Simulation summary

Task: estimate the r2SCAN+D4 result for tetragonal Ba₅CaGa₂O₂ (I4/mmm) (remark: doubtful: the cell and its end members may not have kept one structure).
Answer: E_mix (ref. Ca₃GaO and Ba₃GaO, both Pm3̄m) 23.14 meV atom⁻¹